At the r²SCAN ΔSCF on HSE06 geometries level, a Si atom (bonded to 2 O at 1.74 to 1.96 Å, 2 C at 1.93 to 1.99 Å and 1 Si at 2.38 Å; 1.7 Å from the defect's centre; 0.5 Å into the 4H-SiC from the interface) at a C vacancy (charge 0; 0.8 Å into the 4H-SiC from the interface) in a stack of SiO2 on 4H-SiC(11-20) (remark: atoms' shifts narrowly missed their lab check; one small model of the interface; atoms move off their sites; the frozen core made Si's shifts 12% too large in test molecules) shows a ΔE$_{B}$(Si 2p) relative to the mean E$_{B}$ inside the 4H-SiC without the defect of 0.66 eV. At the r²SCAN ΔSCF level, the Sc-C pair (Sc$_{\mathrm{Si}}$–C$_{\mathrm{i}}$) in 4H-silicon carbide (4H polytype, charge +1, on the Si site with 4 C at 1.88 to 1.89 Å and the C site with 4 Si at 1.89 Å, atom: Si with 4 C at 1.84 to 1.88 Å, 2.6 Å from the defect) (remark: such values missed their lab check; the frozen core may make Si's shifts 10 to 20% too large) shows a Si 2p BE shift referenced to the same crystallographic site in the pristine host of 0.74 eV, a ΔE$_{B}$(Si 2p) relative to the perfect-crystal Si site average of 0.76 eV, an initial-state term of ΔE$_{B}$(Si 2p) (defective minus perfect crystal, same site) of 0.79 eV and a final-state contribution to the Si 2p core-level shift relative to the same site in the perfect crystal of -0.05 eV. At the PBEsol ΔSCF on HSE06 geometries level, a Si atom (bonded to 1 N at 1.80 Å and 3 Si at 2.29 to 2.45 Å; 1.0 Å from the defect's centre; 1.3 Å into the amorphous Si4O5N2 from the interface) at an N vacancy (charge -1; 1.6 Å into the amorphous Si4O5N2 from the interface) in a stack of Si4O5N2 on Si(001) (remark: atoms' shifts narrowly missed their lab check; one small model of the interface; the frozen core made Si's shifts 12% too large in test molecules; not converged with the cell's size) shows a Si 2p binding energy shift with respect to the same atom without the defect of -1.97 eV and an initial-state Si 2p binding energy shift relative to the same atom in the defect-free structure of -1.49 eV. At the HSE06 ΔSCF level, a Si atom (bonded to 3 O at 1.62 to 1.64 Å and 1 Si at 2.54 Å; 1.4 Å from the defect's centre; 2.2 Å into the amorphous SiO2 from the interface) at an O vacancy (charge 0; 0.9 Å into the amorphous SiO2 from the interface) in a stack of SiO$_{2}$ on (110) silicon (remark: atoms' shifts narrowly missed their lab check; one small model of the interface; the frozen core made Si's shifts 12% too large in test molecules; includes this model's interface dipole) shows a Si 2p binding energy minus its mean over interior atoms of the silicon without the defect of 2.86 eV. At the HSE06 ΔSCF level, a Si atom (bonded to 4 O at 1.60 to 1.63 Å; 2.9 Å from the defect's centre; 4.3 Å into the amorphous SiO2 from the interface) at an O vacancy (charge +2; 1.9 Å into the amorphous SiO2 from the interface) in a stack of o-Hf$_{0.5}$Zr$_{0.5}$O$_{2}$(100) on a-SiO$_{2}$ (remark: atoms' shifts narrowly missed their lab check; one small model of the interface; the alloy is an ordered stand-in; includes a wider rearrangement of the stack; atoms move off their sites; the defect has rebonded away from its first site; the frozen core made Si's shifts 12% too large in test molecules) shows a Si 2p BE shift (reference: mean peak position inside the amorphous SiO$_{2}$, defect absent) of 0.42 eV. At the PBEsol ΔSCF on HSE06 geometries level, a Si atom (bonded to 3 O at 1.65 to 1.66 Å and 1 Si at 2.42 Å; 1.4 Å from the defect's centre; 5.2 Å into the amorphous SiO2 from the interface) at an O vacancy (charge 0; 6.2 Å into the amorphous SiO2 from the interface) in a stack of layer of (001)-oriented m-HfO$_{2}$ with an amorphous SiO$_{2}$ underlayer (remark: atoms' shifts narrowly missed their lab check; one small model of the interface; the frozen core made Si's shifts 12% too large in test molecules) shows a Si 2p BE shift (reference: mean peak position inside the amorphous SiO$_{2}$, defect absent) of -0.48 eV, a Si 2p ΔBE (initial-state part, ref. mean BE inside a-SiO$_{2}$ without the defect) of 0.04 eV and a final-state contribution to the Si 2p core-level shift relative to the mean line inside defect-free amorphous SiO$_{2}$ of -0.52 eV. At the HSE06 ΔSCF level, a Si atom (bonded to 1 O at 1.69 Å, 1 S at 2.04 Å, 1 Si at 2.31 Å and 1 Ge at 2.32 Å; bonded to the added S; 0.7 Å into the Si0.75Ge0.25 from the Si0.75Ge0.25/SiO2 interface at the channel's upper face) at a Si dangling bond (backed by one Ge, one O and one Si) with added S (charge -1; 0.2 Å into the Si0.75Ge0.25 from the Si0.75Ge0.25/SiO2 interface at the channel's upper face) in a stack of HfO2/SiO2 on Si0.75Ge0.25(001) strained to Si (remark: atoms' shifts narrowly missed their lab check; one small model of the interface; the alloy is an ordered stand-in; the frozen core made Si's shifts 12% too large in test molecules) shows a Si 2p XPS chemical shift relative to the average binding energy inside defect-free Si$_{0.75}$Ge$_{0.25}$ of 0.28 eV.